DFT results

NaInBi₂ in P4/mmm by PBEsol, quasi-harmonic to first order => PBEsol coefficient of linear thermal expansion (CLTE) at 300 K, averaged over the three axes 26.9 ×10⁻⁶ K⁻¹, GGA-PBEsol mean Grüneisen coefficient at 300 K 2.13
Lu₂CSb in P6₃/mmc by PBEsol, quasi-harmonic to first order => PBEsol coefficient of linear thermal expansion (CLTE) at 300 K, averaged over the three axes 9.9 ×10⁻⁶ K⁻¹, mean linear CTE (300–1000 K, PBEsol) 10.6 ×10⁻⁶ K⁻¹, GGA-PBEsol mean Grüneisen coefficient at 300 K 1.50, PBEsol temperature derivative of pressure at constant volume at 300 K 2.88 MPa/K
RbLiS in P4/nmm by PBEsol, quasi-harmonic to first order => PBEsol coefficient of linear thermal expansion (CLTE) at 300 K, averaged over the three axes 29.6 ×10⁻⁶ K⁻¹, GGA-PBEsol mean Grüneisen coefficient at 300 K 1.36
PrCoO₃ in R3̄c by PBEsol, quasi-harmonic to first order => PBEsol coefficient of linear thermal expansion (CLTE) at 300 K, averaged over the three axes 10.3 ×10⁻⁶ K⁻¹, mean linear CTE (300–1000 K, PBEsol) 12.1 ×10⁻⁶ K⁻¹, GGA-PBEsol mean Grüneisen coefficient at 300 K 1.97, PBEsol temperature derivative of pressure at constant volume at 300 K 6.24 MPa/K
Hf₅NiSb₃ in P6₃/mcm by PBEsol, quasi-harmonic to first order => PBEsol coefficient of linear thermal expansion (CLTE) at 300 K, averaged over the three axes 10.0 ×10⁻⁶ K⁻¹, mean linear CTE (300–1000 K, PBEsol) 10.4 ×10⁻⁶ K⁻¹, GGA-PBEsol mean Grüneisen coefficient at 300 K 1.90, PBEsol temperature derivative of pressure at constant volume at 300 K 3.96 MPa/K
PuCr₂B₆ in Immm by PBEsol, quasi-harmonic to first order => PBEsol coefficient of linear thermal expansion (CLTE) at 300 K, averaged over the three axes 5.4 ×10⁻⁶ K⁻¹, mean linear CTE (300–1000 K, PBEsol) 7.4 ×10⁻⁶ K⁻¹, GGA-PBEsol mean Grüneisen coefficient at 300 K 1.30, PBEsol temperature derivative of pressure at constant volume at 300 K 3.92 MPa/K
CaOsSi₃ in I4mm by PBEsol, quasi-harmonic to first order => PBEsol coefficient of linear thermal expansion (CLTE) at 300 K, averaged over the three axes 10.0 ×10⁻⁶ K⁻¹, mean linear CTE (300–1000 K, PBEsol) 11.0 ×10⁻⁶ K⁻¹, GGA-PBEsol mean Grüneisen coefficient at 300 K 1.50, PBEsol temperature derivative of pressure at constant volume at 300 K 3.27 MPa/K
TiNb₂GeC₂ in P6₃/mmc by PBEsol, quasi-harmonic to first order => PBEsol coefficient of linear thermal expansion (CLTE) at 300 K, averaged over the three axes 6.8 ×10⁻⁶ K⁻¹, mean linear CTE (300–1000 K, PBEsol) 7.9 ×10⁻⁶ K⁻¹, GGA-PBEsol mean Grüneisen coefficient at 300 K 1.65, PBEsol temperature derivative of pressure at constant volume at 300 K 4.31 MPa/K